Calculated properties

## monoclinic Ag2ZnSiSSe3 (space group Cm), -2.4% (100) biaxial strain, out-of-plane dimension fixed
DFT-r2SCAN results
remark: without LO-TO splitting
highest zone-center phonon: 493 cm⁻¹

## hexagonal Si5C (space group P-6m2)
GFN1-xTB (tight binding) results
remark: without LO-TO splitting
highest zone-center phonon: 648 cm⁻¹